First-principles data

Within transition-state theory on r2SCAN+rVV10, WF6 adsorbed on a full inhibitor layer of acetylacetone (enol) (bound by Hacac + NH2* → C5H7O2* + NH3; 3.4 per nm²), less one molecule per cell, on amorphous Si3N4 surface with 4.3 NH2 nm⁻² and 4.3 NH nm⁻² (1.16 nm² slab cell, gas phase at 10 Pa) (remark: not checked against measurements; one patch of a glass that a learned potential made; the slab has a lower form; with estimated vibrations) is found to have a log10 θeq of the intact molecule at 400 °C, neglecting reactions of -8.9.